Calculated properties

rev-vdW-DF2 predicts that Al(N(CH3)2)3 adsorbed on Al/Ni-terminated NiAl(110) precovered with 3.0 (Cp) per nm² (1.64 nm² cell) (remark: this method missed its lab check on clean surfaces) has an adsorption energy (negative if bound) of -0.82 eV.
r²SCAN+rVV10 gives the band of the Ge-H stretch of GeH bonded to three Ge (2 modes per cell) beside the reacting site before the step Si2H6(g) → Si2H5* + H* (at two bonded surface atoms (bare Ge and bare Ge)) on H/Ge(110) (H-capped everywhere but the reacting site) (1.4 nm² surface cell) (remark: not checked against measurements) an infrared intensity (per cell, field normal to the surface) of 36 km/mol.
DFT (r2SCAN) predicts that a Nb atom occupying a Mo lattice site (Nb_{Mo}) in MoSi2 (I4/mmm) (remark: not checked against measurements; may not be converged with the cell's size) has a solution energy (against bulk Nb and bulk Mo) of 0.17 eV.
hybrid DFT (HSE06) gives a Ga vacancy near the interface of pseudomorphic Al0.5Ga0.5N on GaN(0001) (3.6 Å into the GaN from interface 1, the Ga face, (0001), of GaN against Al0.5Ga0.5N, at a site bonded to 4 N) (remark: one site in one model; shallow levels aren't counted; the defect moves or rebonds away from this site; includes a wider rearrangement of the stack) a stable charge with the Fermi level at the VBM of GaN of 4 e and a stable charge with the Fermi level at the CBM of GaN of -3 e.
r²SCAN+rVV10 gives the reaction O-AlMe2* + H2O → O-AlMe(OH)* + CH4 (co-reactant's ligand exchange; following O-H* + AlMe3 → O-AlMe2* + CH4; the grafted Al is bonded to one O and one OH of the surface) on hydroxylated monoclinic HfO2(-111) surface bearing 2.3 terminal OH and 2.3 bridging OH per nm² (cell area 1.31 nm²) a length of the new Al-O bond in the product of 1.81 Å.
HSE06 on r²SCAN geometries gives an Co atom inserted into amorphous ZrO2 (charge state +3, EF at midgap, averaged over the lowest-energy site of each cell) (remark: not checked against measurements; a learned potential made the glass) a solution energy (against a free Co atom) of -3.65 eV.
DFT (r2SCAN) gives the F-43m phase of BP with Sn-for-B substitution at 3.12% of the B positions (doping level 1.3×10²¹ cm⁻³) (periodic dopants in the neutral charge state, lattice vectors of the r2SCAN-relaxed undoped host, spin-orbit effects omitted) (remark: not checked against measurements) a Fermi level above the conduction band edge of 0.277 eV.
harmonic transition-state theory on rev-vdW-DF2 predicts that the formation of cyclo[C(CH)CHCHCHCH]* and CO* from cyclo[C(CHCO)CHCHCHCH]* on the Rh(100) facet (remark: this method missed its lab check on barriers) has a log10 of the forward rate constant in s⁻¹ (200 °C) of 7.9, a log10 of the forward rate constant in s⁻¹ (300 °C) of 9.0, a log10 of the forward rate constant in s⁻¹ (400 °C) of 9.7 and a log10 of the backward rate constant in s⁻¹ (300 °C, per site at unit coverages) of 3.1.
rev-vdW-DF2 predicts that Ta(CH3)2(NH)Cl2 adsorbed on N-terminated ε-TaN(10-11) (remark: some starts fell apart, so it may be short-lived) has a shortest bond from adsorbate Ta to surface N of 2.10 Å, a shortest bond from adsorbate Ta to surface Ta of 3.02 Å, a shortest bond from adsorbate Cl to surface Ta of 2.47 Å, a shortest bond from adsorbate N to surface Ta of 2.13 Å, a Ta-C bond length within the adsorbate of 2.20 Å and a longest Ta-Cl bond length within the adsorbate of 2.59 Å.
r²SCAN+rVV10 predicts that the etch step (*N)2(*NH)Si(OH) + HF(g) → (*N)2(*NH)SiF + H2O(g) (HF replacing OH) on OH/NH-terminated β-Si3N4(0001) (6.0 OH/nm², 6.0 NH/nm²) (cell area 1.50 nm²) (remark: the surface is metastable, as it has a lower form) has a change in the cell's outward dipole (after the step, with any gaseous product gone, from the surface before the step) of 0.04 e Å.
PBE0-D3(BJ)/SMD//B3LYP-D4 predicts that the aqueous cleavage of the Ge-Si bond of GeH2-Si on an edge of a ten-atom cage cut from silicon and capped with H, as on a (100) face, with Si elsewhere (a cluster model of SiGe) by F⁻ (with 3 extra water molecules treated explicitly, 1 mol L⁻¹ etchant, direct pathway involving no adduct) (remark: this method missed its lab check) has a Gibbs energy of the reactant complex relative to the separated reactants (25 °C) of 31.8 kJ/mol, a Gibbs energy of the first transition state relative to the separated reactants (Ge-F forms, Ge-O forms and Ge-Si breaks, 25 °C) of 158.2 kJ/mol, a Gibbs energy of the intermediate relative to the separated reactants (with the bond broken and a new group on the center, 25 °C) of 155.4 kJ/mol, a Gibbs energy of the second transition state relative to the separated reactants (Ge-F breaks and H transfer, 25 °C) of 161.2 kJ/mol and a Gibbs energy of the product complex relative to the separated reactants (25 °C) of 90.6 kJ/mol.
G0W0@ωB97X-D3(BJ)//ωB97X-D3(BJ) gives gaseous SnMe(OH)3 (name: trihydroxo(methyl)tin) (remark: not checked against measurements) a binding energy of occupied level 2 (counted from the highest, with levels of like energy grouped) of 11.5 eV, a binding energy of occupied level 3 (counted from the highest, with levels of like energy grouped) of 12.5 eV, a binding energy of occupied level 4 (counted from the highest, with levels of like energy grouped) of 12.8 eV, a binding energy of occupied level 5 (counted from the highest, with levels of like energy grouped) of 14.0 eV, a binding energy of occupied level 6 (counted from the highest, with levels of like energy grouped) of 15.0 eV and a binding energy of occupied level 7 (counted from the highest, with levels of like energy grouped) of 16.5 eV.